First-principles data

Compound; System; Functional; Remark; Gallium-71 quadrupolar coupling C_Q [MHz]; EFG asymmetry parameter η
amorphous InGaZnO4 of low density (5.53 g/cm³); "Ga atom (bonded to 5 O; 2.65 Å from the defect) at an O vacancy holding two H (charge +2; as one H on metal and a hydroxyl; the missing O was bonded to 1 Ga and 2 Zn; nearest metals Ga at 2.1 Å, Zn at 2.2 Å, Zn at 2.5 Å, Zn at 3.3 Å and Ga at 3.9 Å)"; r2SCAN meta-GGA; "such values missed their lab check; a learned potential made the glass"; 16.9; 0.55